DFT results

r2SCAN+rVV10 run on Ga3AsS3 (Pmn21) finished: phonon thermal conductivity κph in the direction where it is highest, from the Boltzmann equation with r2SCAN at 300 K = 18.27 W/m-K
r2SCAN run on YFe3CoSb12 (R-3) (remark: the magnetic order is undecided) finished: total magnetic moment per atom = 0.00 Bohr magnetons per atom